## Fr2LiAl3F12 in R-3m
r²SCAN shifted to the HSE06 gap + SOC results
energy at which direct absorption first reaches 1 per micrometre: 9.15 eV
theoretical onset energy in excess of the band gap E_g: 0.04 eV
energy at which direct absorption first reaches 10 per micrometre: 9.98 eV
linear absorption coefficient (direct transitions, 589 nm): 0.00 per μm
maximum theoretical PV efficiency for a 0.5-micrometer-thick absorber (direct absorption only): 0.0 %

## Cs4PdAs2S8 in P-1
r²SCAN+rVV10 shifted to the HSE06 gap results
energy at which direct absorption first reaches 1 per micrometre: 3.08 eV
theoretical onset energy in excess of the band gap E_g: 0.11 eV
energy at which direct absorption first reaches 10 per micrometre: 3.57 eV
linear absorption coefficient (direct transitions, 589 nm): 0.00 per μm
maximum theoretical PV efficiency for a 0.5-micrometer-thick absorber (direct absorption only): 3.4 %

## BaP3NO11 in P2_1/c
r²SCAN shifted to the HSE06 gap results
energy at which direct absorption first reaches 1 per micrometre: 5.01 eV
theoretical onset energy in excess of the band gap E_g: 0.01 eV
energy at which direct absorption first reaches 10 per micrometre: 5.34 eV
linear absorption coefficient (direct transitions, 589 nm): 0.00 per μm
maximum theoretical PV efficiency for a 0.5-micrometer-thick absorber (direct absorption only): 0.0 %

## C6H18Cl4CoN2 in P-1
r²SCAN+rVV10 shifted to the HSE06 gap results
energy at which direct absorption first reaches 1 per micrometre: 4.77 eV
theoretical onset energy in excess of the band gap E_g: 0.00 eV
energy at which direct absorption first reaches 10 per micrometre: 6.74 eV
linear absorption coefficient (direct transitions, 589 nm): 0.00 per μm
maximum theoretical PV efficiency for a 0.5-micrometer-thick absorber (direct absorption only): 0.0 %